Simulation summary

When Al on Zn's site next to interstitial O in InGaZnO4 (space group P2/m) (with its cations ordered, in its lowest form at each charge) is calculated with DFT (r2SCAN) (remark: not checked against measurements), the relaxation volume (charge -1, Fermi level at the valence band top) is 4.7 Å³, the relaxation volume (charge -1, Fermi level at the conduction band bottom) is 1.5 Å³, the slope of the formation energy with tensile biaxial strain in the (001) plane (charge -1, Fermi level at the valence band top) is -249 meV/% and the slope of the formation energy with tensile strain under uniaxial stress along [100] (charge -1, Fermi level at the valence band top) is -66 meV/%.
When In impurity at the Sigma 11 (113) symmetric tilt boundary about [1-10] in fcc Cu (1 solute atom per 0.85 nm²) is calculated with RPBE (remark: the same calculation in r2SCAN missed its lab check), the segregation energy from a substitutional site in bulk Cu (negative if bound) (most stable site) is -0.31 eV.